Simulation summary

With r²SCAN on r²SCAN+rVV10 geometries, we obtain for a surface Ru atom (bonded to H and 9 Ru; level with the adsorbate-free surface's top heavy atom) beside intact adsorbed SiH3(NiPr2) on bare Ru(0001) surface (areal coverage of 0.99 per square nanometer) (remark: at best metastable, as a reacted form is lower) a Bader charge of Ru (ground state) of -0.03 e and a Bader charge of Ru (with the core hole, counting its charge) of -0.30 e.

Calculations on a surface Ru atom (bonded to 6 Al and 4 Ru, and to F of the adsorbate; level with the adsorbate-free surface's top heavy atom; one of 2 alike) beside reacted F2 (split into 2 × F (on Al and Ru)) on clean (110) surface of RuAl (areal coverage of 1.00 per square nanometer) with r²SCAN on r²SCAN+rVV10 geometries (remark: other products may be lower) yield a Bader charge of Ru (ground state) of -1.49 e and a Bader charge of Ru (with the core hole, counting its charge) of -1.37 e.